| crystal | space group | system | functional | remark | conduction-band effective mass [m_e] | measured |
|---|---|---|---|---|---|---|
| orthorhombic Ge$_2$Si$_3$ | Imma, #74 | (010) biaxial strain, ε$_∥$ = +2%, ε$_⊥$ = 0 | r2SCAN meta-GGA | - | 0.21 | - |
| WO3 | Pbcn | - | HSE06 hybrid DFT | - | 0.39 | WO3 (P21/c): electron mass 0.9 m_e (298 K, approximate value) |
| scheelite-type LuVO4 | I41/a | - | HSE06 hybrid DFT | - | 2.04 | - |
| trigonal ULi$_4$Rb$_2$O$_6$ | P-3m1, #164 | - | r2SCAN meta-GGA | doubtful | 8.32 | - |
| orthorhombic Au$_2$Cs$_4$AsP | Amm2, #38 | uniaxial strain ∥ [100]: -1.6% | TASK | - | 0.43 | - |
| trigonal LiRbGeF$_6$ | P312, #149 | - | PBEsol+D3 | - | 0.79 | - |
| trigonal GaSrSiH | P3m1, #156 | ε$_{biax}$ = +1.2% in the (10-10) plane | rev-vdW-DF2 | - | 0.27 | - |
| Zn3STe2 | P3m1 | +1% uniaxial strain along [1-100] | HSE06 hybrid DFT | - | 0.18 | - |
| orthorhombic Hg$_2$PbSTe$_2$ | Imm2, #44 | - | DFT (PBEsol) | - | 0.21 | - |
| triclinic C$_7$H$_6$ClNO$_2$ | P-1, #2 | - | r2SCAN+D3(BJ) | doubtful | 4.64 | - |
| monoclinic In$_2$Si$_2$O$_7$ | P2$_1$/m, #11 | uniaxial strain ∥ [100]: +0.75% | r2SCAN meta-GGA | - | 0.34 | - |
| YInMn2O7 | Imma | - | DFT (PBEsol) | - | 0.56 | - |
| monoclinic InCd$_2$AgSe$_4$ | Cm, #8 | - | mBJ | - | 0.16 | - |
| ilmenite-type SnCaO$_3$ | - | under +1.5% shear between [0001] and [1-100] | DFT (PBEsol) | - | 0.37 | - |
| monoclinic NaSbO$_2$ | C2/c, #15 | - | r2SCAN meta-GGA | - | 0.39 | - |
| tetragonal ZnCdTe$_2$ | P-4m2, #115 | uniaxial strain ∥ [110]: +3% | AM05 | - | 0.07 | - |
| monoclinic Al$_8$GaInAs$_4$P$_6$ | Pm, #6 | (001) biaxial strain, ε$_∥$ = +1.5%, ε$_⊥$ = 0 | r2SCAN meta-GGA | doubtful | 0.34 | - |
| triclinic C$_{30}$H$_{12}$S$_4$ | P-1, #2 | - | r2SCAN+D3(BJ) | doubtful | 2.14 | - |
| monoclinic XeC$_2$O$_4$F$_2$ | C2/m, #12 | at 1 GPa | v2-sregTM | - | 2.17 | - |
| orthorhombic CS$_2$ | Cmce, #64 | - | mTASK | doubtful | 2.41 | - |
| trigonal MnRaTeO$_6$ | P312, #149 | at 6 GPa | SCAN | - | 0.98 | - |
| Mg7S2Se2Te3 | R3m | - | r2SCAN meta-GGA | - | 0.24 | - |
| Pb5Se4Te | R3m | - | r2SCAN meta-GGA | - | 0.39 | - |
| monoclinic SbGaO$_3$ | Cm, #8 | - | DFT (PBEsol) | - | 0.45 | - |
| triclinic C$_{12}$H$_{14}$Cl$_2$P$_2$O$_8$ | P-1, #2 | - | mTASK | doubtful | 2.41 | - |
| lithium aluminum selenide (LiAlSe2) | No. 122 | uniaxial strain ε = -0.8% along [100] | HSE06 hybrid DFT | - | 0.39 | - |
| orthorhombic Zn$_2$MgSSe$_2$ | Cmc2$_1$, #36 | - | r2SCAN meta-GGA | - | 0.18 | - |
| orthorhombic H$_4$Hg$_2$N$_2$BrCl | Pmm2, #25 | ε$_{biax}$ = -2.4% in the (001) plane | LAK | - | 0.49 | - |
| orthorhombic Ta$_2$NaAgO$_6$ | Amm2, #38 | - | r2SCAN+rVV10 | - | 0.42 | - |
| triclinic C$_{12}$H$_{10}$Cl$_2$HgN$_2$O$_4$ | P-1, #2 | - | DFT-LDA | - | 5.60 | - |
| tetragonal Tl$_2$HCl | P4/mmm, #123 | - | DFT (PBEsol) | doubtful: the gap is so narrow that the bands may be inverted | 0.35 | - |
| orthorhombic MoYN$_3$ | Ama2, #40 | - | DFT (PBEsol) | doubtful | 0.65 | - |